| crystal | symmetry | system | functional | remark | result |
|---|---|---|---|---|---|
| dried amorphous SiO2, with strained, exposed Si and 1.4 free OH per nm² | - | F atom (bonded to Si of the surface; level with the adsorbate-free surface's top heavy atom) of reacted F2 (split into 2 × F (on Si)), coverage 0.69 per nm² | r2SCAN ΔSCF on r2SCAN+rVV10 geometries | its lab check passed, but had no case like this; one small patch, and a learned potential made the glass; the surface is metastable, as it has a lower form; other products may be lower | F 1s BE (vs. E_vac of the adsorbate-free surface, one-point calibration to experiment) 692.29 eV |
| Dy2O3 | Ia-3 | interstitial P | DD-RSH-CAM | a lower state may be missing; an unsure finite-size correction; the host's gap may be too wide; this method missed its lab check; 4f levels left out | (+5/+3) CTL above the VBM 3.20 eV; (+5/+3) CTL below the CBM 3.53 eV |
| gaseous InCl(OtBu)⁻ | - | singlet, anion of: (tert-butoxo)chloroindium | ωB97X-D3(BJ) | - | In Hirshfeld charge 0.06 e; Cl Hirshfeld charge -0.49 e; Hirshfeld charge of the tert-butoxy group -0.56 e |
| HfSiO4 | I41/amd | vacancy of Si, in its lowest form at each charge | HSE06 | the same atoms are lower as another defect; not checked against measurements | (0/−1) CTL above the VBM 2.30 eV; d(E_T − E_V)/dp, 0/-1 level -1 meV/GPa; pressure coefficient of E_C − ε(0/-1) 25 meV/GPa |
| Al(CH3)3* dissociation into Al(CH3)2* and CH3* on W(110) | - | - | r2SCAN+rVV10//rev-vdW-DF2 | this method puts whole depositions too far uphill | reaction energy for separately adsorbed reactants and products -0.70 eV |
| reaction V(SiH3)Cl3(g) → V(SiH3)Cl2(g) + Cl(g) | - | - | CCSD(T)//ωB97X-D3(BJ) | not checked against measurements; some of this molecule's thresholds have a large triples correction | bond cleavage energy at 0 K 3.63 eV |
| amorphous Si3N4 with 4.3 NH2 and 4.3 NH per 100 Å² of surface | - | reaction N-H* + Ru(EtCp)2 → N-Ru(EtCp)* + EtCpH (Ru(EtCp)2 = bis(ethylcyclopentadienyl)ruthenium) at a full inhibitor layer of acetic acid (bound by AcOH + NH2* → C2H3O2* + NH3; 4.3 per nm²), 1.16 nm² periodic slab model | ωB97M-V//r2SCAN+rVV10 | not checked against measurements; a spectator ligand has slipped on or left its metal; its edge-sharing tetrahedra may be unusually reactive; one patch of a glass that a learned potential made; the slab has a lower form | energy of the transition state with respect to the separated reactants 2.48 eV; activation barrier from the adsorbed state 3.48 eV; ΔE_TS = E_TS(with inhibitor) − E_TS(without inhibitor), best site on each surface 0.50 eV |
| Si(100)-(2×1), with one Cl on each dimer atom | - | reaction Cl* + AsH3 → AsH2* + HCl, 1.18 nm² cell, gas at 10 Pa | transition-state theory on optB88-vdW//r2SCAN+rVV10 | r2SCAN+rVV10 missed its lab check on sticking probabilities | Arrhenius activation energy at 250 °C, relative to the adsorbed state 1.14 eV; log10(k/s⁻¹) from the adsorbed state at 250 °C -0.4; log k_b (base 10, backward reaction, s⁻¹) at 250 °C 8.1; decadic logarithm of the reaction probability per incident molecule at 250 °C -13.3 |
| 4H-SiC | P6_3mc | Be-on-C substitution (Be(C)), polytype 4H, cubic (k) C site, charge state -2, N_def = 1E20 cm^-3, direction-averaged, carrier scattering of phonons omitted | HSE06 (partly with r2SCAN force constants) + T-matrix and Boltzmann transport | the same calculation in r2SCAN missed its lab check on dopants that give free carriers; the change in the bonds probably reaches beyond the atoms calculated | phonon thermal conductivity at 300 K with the defect's mass mismatch but unchanged force constants 469 W/mK |
| gaseous CHClI2 | - | name: chlorodiiodomethane | B2GP-PLYP-D3(BJ)//ωB97X-D3(BJ) | not checked against measurements; not a one-electron transition, so may not be a spectrum's first strong band | E(neutral) − E(anion) at the optimised anion geometry (weakly bound fragments) 3.36 eV |
| gaseous AlH(OMe)⁻ | - | singlet, anion of: hydrido(methoxo)aluminium | ωB97X-D3(BJ) | - | Al Hirshfeld charge -0.27 e; q_Hirshfeld(terminal H on central Al) -0.28 e; Hirshfeld charge of the OMe group -0.46 e |
| Al(CH3)_ads → Al_ads + CH3_ads on Al/Ni-terminated NiAl(110) | - | - | r2SCAN+rVV10//rev-vdW-DF2 | this method puts whole depositions too far uphill | reaction energy for separately adsorbed reactants and products 1.33 eV |
| clean α-Al2O3(0001) slab | - | C atom (in CH3; bonded to 3 H, and to Al of the surface) of reacted SiMe3(OH) (split into C2H7OSi (on Al and O) and CH3 (on Al)), at a coverage of 0.73/nm² | r2SCAN ΔSCF on r2SCAN+rVV10 geometries | not checked against measurements; other products may be lower | core-level C 1s binding-energy shift (relative to C bonded to 3 H and Si in gaseous SiMe3(OH)) -1.75 eV; initial-state part of the C 1s shift (relative to C bonded to 3 H and Si in gaseous SiMe3(OH)) -0.69 eV; final-state (screening) part of the C 1s shift (relative to C bonded to 3 H and Si in gaseous SiMe3(OH)) -1.06 eV |
| InGaZnO4 (amorphous, low density, 5.53 g/cm³) | - | In atom (bonded to 5 O; to 6 O without the defect; 2.43 Å from the defect) at an O vacancy holding two H (charge 0; as two H on metals; the missing O was bonded to 3 In and 1 Ga; nearest metals Ga at 1.9 Å, In at 2.3 Å, In at 2.4 Å, In at 2.8 Å and In at 3.6 Å) | r2SCAN | not checked against measurements; a learned potential made the glass; includes a lasting rearrangement of the glass; with the core hole its sign may differ | initial-state ΔBE(In 1s) vs. the In mean in the defect-free film 0.08 eV; initial-state ΔBE(In 1s) vs. the same atom without the defect 0.11 eV |
| gaseous C(OH) | - | name: hydroxocarbon | binary-encounter-Bethe (BEB) theory on Hartree-Fock orbitals with an ωB97M-V threshold | not checked against measurements | peak value of the total electron ionisation cross-section Q_ion 3.61 Å²; electron energy at which the ionization cross section peaks 86 eV |
| the reaction Ti(N(CH3)2)2(NH2)Cl* → Ti(N(CH3)2)2Cl* + NH2* on N/Ti-terminated TiN(100) | - | - | rev-vdW-DF2 | this method puts whole depositions too far uphill | reaction energy for separately adsorbed reactants and products 1.41 eV |